Calculated properties

optB88-vdW run on Pb4SnSTe4 (space group I4mm, No. 107) finished: calculated smallest direct gap = 0.294 eV
DFT (r2SCAN) run on KVCl6 (space group F-43m) finished: volume = 28 Å³/atom
DFT-PBEsol run on B2 AgSc, (001) biaxial strain, ε = -0.5% finished: lowest Γ-point phonon frequency excluding acoustic modes (imaginary reported as negative) = 172.8 1/cm
DFT (r2SCAN) run on InSb (indium antimonide) (space group Cmcm, No. 63) finished: lattice constant a = 6.077 Å, cell length b = 6.165 Å, c-axis lattice parameter = 18.42 Å, mass per unit volume = 6.829 g/cm³, mean nearest-neighbor separation = 2.968 Å, d_min(Sb–first shell) = 2.856 Å; vs experimental value: InSb (zinc blende, F-43m): density = 5.789 g/cm³